First-principles data

## BiGe$_2$SbS$_5$, nanosheet
r2SCAN meta-GGA results
remark: doubtful
ionization energy: 5.7 eV